First-principles data

| Compound | Symmetry | Method | Polycrystalline transverse sound velocity [km s⁻¹] | θ_D^el [K] |
|---|---|---|---|---|
| monoclinic Ag3Tl3Te5Se | Cm, No. 8 | PET-MAD-S 1.6 (machine-learned potential) | 1.435 | 158.6 |